| crystal | space group | case | theory | D_calc [g cm⁻³] | mean nearest-neighbor separation [Å] | shortest Si–neighbor distance in the first coordination shell [Å] | maximum distance from Si to its first-shell neighbors [Å] | mean transverse strain ε_trans [%] | measured |
|---|---|---|---|---|---|---|---|---|---|
| A15 Nb3Si | Pm-3n | +1.6% uniaxial strain along [001] | r2SCAN meta-GGA | 7.659 | 2.600 | 2.846 | 2.871 | -0.506 | unstrained Nb3Si (hexagonal): density 7.8 g/cm³ |